Calculated properties

| formula | case | functional | result |
|---|---|---|---|
| water-solvated [HfCl₃(OH)(H₂O)₂] complex | octahedrally coordinated, singlet spin state | B3LYP-D4/C-PCM with no outer waters | O–H bond length for the most positively charged H 0.972 angstrom; vibrational ZPE 166.8 kJ/mol; coordination number of Hf 6 |
| aqueous [Ge(HO2)(OH)5]²⁻ | octahedral, singlet, ligand bound by 1 O, protonated at O; ligand, in any protonation state: peroxide | B3LYP-D4/C-PCM with no outer waters | O–H bond length for the most positively charged H 0.969 angstrom; vibrational ZPE 218.5 kJ/mol; coordination number of Ge 6 |
| [Ru(NH₂OH)₂(H₂O)₄]3+ in water | octahedral, doublet, ligand bound by 1 O on N and 1 amine N, protonated at O on N and amine N; ligand, in any protonation state: hydroxylamine | B3LYP-D4/C-PCM with no outer waters | O–H bond length for the most positively charged H 0.974 angstrom; vibrational ZPE 505.0 kJ/mol; coordination number of Ru 6 |
| [Ni(C₂HO₄)(H₂O)₅]⁺ in aqueous solution | octahedral, triplet, ligand bound by 1 carboxyl O, protonated at carboxyl O; ligand, in any protonation state: oxalate | B3LYP-D4/C-PCM with no outer waters | O–H bond length for the most positively charged H 0.971 angstrom; vibrational ZPE 425.0 kJ/mol; coordination number of Ni 6 |
| [La(C₂O₄)(H₂O)₇]⁺ in aqueous solution | capped square antiprismatic, singlet, ligand bound by 2 carboxyl O; ligand, in any protonation state: oxalate | B3LYP-D4/C-PCM with no outer waters | O–H bond length for the most positively charged H 0.970 angstrom; vibrational ZPE 496.4 kJ/mol; coordination number of La 9 |
| [In(C₂H₃N₃)₂(H₂O)₄]3+ in water | octahedral, singlet, ligand bound by 2 ring N, protonated at ring N ×2; ligand, in any protonation state: 1,2,4-triazole | B3LYP-D4/C-PCM with no outer waters | O–H bond length for the most positively charged H 0.973 angstrom; vibrational ZPE 588.1 kJ/mol; coordination number of In 6 |
| water-solvated [Ti(C₂H₅O₂)(OH)₃] complex | distorted trigonal bipyramidal, singlet, ligand bound by 1 alcohol O and 1 alcohol OH, protonated at coordinated alcohol O; ligand, in any protonation state: ethylene glycol | B3LYP-D4/C-PCM with no outer waters | O–H bond length for the most positively charged H 0.970 angstrom; vibrational ZPE 297.1 kJ/mol; coordination number of Ti 5 |
| [Ru(C₂H₇NO)₂(H₂O)₂]3+ in water | octahedral, doublet, ligand bound by 2 alcohol OH and 2 amine N, protonated at coordinated alcohol O ×2; ligand, in any protonation state: ethanolamine | B3LYP-D4/C-PCM with no outer waters | O–H bond length for the most positively charged H 0.974 angstrom; vibrational ZPE 675.5 kJ/mol; coordination number of Ru 6 |